| formula | case | functional | remark | magnetic moment per dopant [μB] | magnetic moment on Pb [μB] | magnetic moment on Pb's neighbors [μB] |
|---|---|---|---|---|---|---|
| R3m InGaZnO4 with 11.1% of the In atoms replaced by Pb (1.4×10²¹ cm⁻³) | Ga and Zn ordered into separate layers, periodic impurities in the neutral charge state, lattice vectors from r2SCAN before doping, SOC off | LAK on r²SCAN geometries | not checked against measurements; its carriers are neither clearly free nor bound | 0.94 | 0.31 | 0.59 |